[r²SCAN] SmAcO₂I₂ (Pmma): density = 6.58 g/cm3, E_hull (compound itself excluded from the hull) = 15 meV per atom
[r²SCAN] Ti7GeO16 (Cm): magnetic moment = 0.0 μB per atom
[r2SCAN+U] orthorhombic indium vanadate: density = 4.69 g/cm3, E_hull (compound itself excluded from the hull) = -44 meV per atom [measured: InVO4 (phase not stated): density 4.61 g/cm³ (crystalline phase)]
[HSEsol] Sc23TaTe12S24 (Pmm2) (remark: the magnetic order is undecided): magnetic moment = 0.0 μB per atom
[r²SCAN] MgSiF6 (Fm-3m), (100) surface: surface energy γ = 0.5 J/m²
[r2SCAN+rVV10] zircon-type LuVO4 (I41/amd): density = 6.35 g/cm3, E_hull (compound itself excluded from the hull) = -196 meV per atom, energy of cohesion = 6.78 eV per atom [measured: density 6.23 g/cm³ (zircon type)]
[r²SCAN] beryllium carbonate (P4₁22): calculated electronic band gap = 6.8 eV
[HSE06] KCuTe (P63/mmc): calculated Eg (direct) = 1.75 eV, calculated band gap in the presence of spin-orbit coupling = 1.56 eV
[r2SCAN+rVV10] CdZn₂Sn₃N₆(110) slab (Pna2₁): surface energy γ = 1.8 J/m²
[r2SCAN+rVV10] LiPd₂ScTe₂ (I-42d): magnetic moment = 0.0 μB per atom
[r²SCAN] CsNi₁₂Be₈CdAs₄ (Pmmm): formation energy = -0.4 eV per atom
[r2SCAN+rVV10] Mg₈TcCd₈Sn₁₅As₃₂ (P-4): incompressibility = 57 GPa
[rev-vdW-DF2] ordered InSe₀.₅S₀.₅ (P3m1): formation energy = -0.4 eV per atom
[r²SCAN] ThAl₄C₄(110) slab (I4/m): surface energy γ = 1.8 J/m²
[r2SCAN+rVV10] ordered WSe₀.₅S₁.₅ (P6₃/mmc): magnetic moment = 0.0 μB per atom
[r²SCAN] DyNiTl (P-62m), interstitial H (remark: 4f moments left out): change in total magnetic moment of the cell on adding one H atom = 0.00 Bohr magnetons
[the study of a defect (r2SCAN, against HSE06's band edges, with one trapped carrier's self-interaction removed)] CdBe₂Se₃ (Cmc2₁), lithium substituting for beryllium: ΔHf of the defect at EF = E_VBM + Eg/2 in its most favorable growth limit = -0.19 eV
[r2SCAN+rVV10] TiWTe₄ (Pmn2₁): density = 7.93 g/cm3, E_hull (compound itself excluded from the hull) = 126 meV per atom, energy of cohesion = 4.23 eV per atom, density of states at the Fermi energy = 0.44 per eV per atom
[r²SCAN] Hf₅ZrZn₆ (Cmmm): incompressibility = 124 GPa
[DD-r2SCANH with spin-orbit coupling] rubidium metatitanate (Cmcm): calculated electronic band gap = 7.0 eV
[r2SCANh] LiLu₁₅Ti₇WO₄₀ (P1): average volume per atom = 14 A^3/atom
[r²SCAN] Pt₂As (P6₃/mmc): magnetic moment = 0.0 μB per atom
[r²SCAN] Sr3O2Te (Immm), (011) surface: adsorption energy of intact H₂ (r²SCAN) = -0.09 eV
[r2SCAN+rVV10] As₂TeS₂ (P2₁/c): average volume per atom = 26 A^3/atom
[derived from HSE06, and from the study of self-trapping (r2SCAN+rVV10, with the carrier's self-interaction removed), with any spin-orbit correction] Na₃Mg₄CdOF₁₁ (Pm): calculated band gap (including any spin-orbit correction) minus the self-trapped hole level depth = 1.45 eV
[r²SCAN] CaHf₇S₁₂ (C2/m): density = 6.56 g/cm3, E_hull (compound itself excluded from the hull) = 5 meV per atom, energy of cohesion = 5.95 eV per atom, density of states at the Fermi energy = 0.45 per eV per atom
[r2SCAN+rVV10] AlSiCN (P3m1): incompressibility = 220 GPa
[r²SCAN] Zr₂TaC₂Sb₂ (R-3m): average volume per atom = 19 A^3/atom
[r²SCAN] ZnPt₂Ru₃O₁₂ (P-42₁m): formation energy = -1.0 eV per atom
[r2SCAN+rVV10] ordered Na₀.₂Li₀.₈CuTe (I-4): average volume per atom = 19 A^3/atom
[r2SCAN+rVV10] TlAgMg3Te5 (P1): formation energy = -0.6 eV per atom
[r²SCAN] La47ScNi15N (Cm): density = 6.41 g/cm3, E_hull (compound itself excluded from the hull) = 35 meV per atom, energy of cohesion = 4.30 eV per atom, density of states at the Fermi energy = 1.00 per eV per atom